First-principles data

Formula	Symmetry	Functional	E_form [eV/atom]
CsLuO2	#152	r2SCAN	-2.77